Simulation summary

Calculations on a single vacancy complexed with an O interstitial (V_Si–O_i) in diamond cubic Si (charge -1, spin 1/2, about C2v symmetry, nucleus: Si with 4 Si at 2.36 to 2.37 Å, 3.97 Å from the atom with the most spin, mean of 2 alike) with HSE06 yield an integrated spin magnetization in the atom's Voronoi volume of 0.027 electrons, a net s-electron spin within the atom's projector augmented-wave sphere of 0.002 electrons, a site-projected net spin of p character (PAW sphere) of 0.008 electrons and a d-orbital spin population in the atom's PAW sphere of 0.001 electrons.
With DD-PBE0 on HSE06 geometries, we obtain for C substituting for Al (C_Al) in alpha-Al2O3 (charge +3, spin 1, about C1 symmetry, nucleus: Al with 6 O at 1.83 to 1.99 Å, 1.85 Å from the atom with the most spin) an integrated spin magnetization in the atom's Voronoi volume of -0.009 electrons.